{"compound": "MgGa₂Te₄ (magnesium gallium telluride)", "space_group": "Aem2, No. 39", "method": "HLE16", "remark": "doubtful", "hole mass (harmonic mean over directions) [m_e]": 0.518}
{"compound": "Ti₃Pt₂NiSi₃ (titanium platinum nickel silicide)", "space_group": "P3m1, No. 156", "method": "LAK", "hole mass (harmonic mean over directions) [m_e]": 2.110}
{"compound": "BaAl₂TiO₆ (barium aluminum titanium oxide)", "space_group": "R32, No. 155", "method": "DFT (PBEsol)", "hole mass (harmonic mean over directions) [m_e]": 0.967}
{"compound": "ordered Mg₀.₅Zn₀.₅S₀.₂₅Se₀.₇₅", "space_group": "R3m, No. 160", "method": "r2SCAN meta-GGA", "hole mass (harmonic mean over directions) [m_e]": 0.462}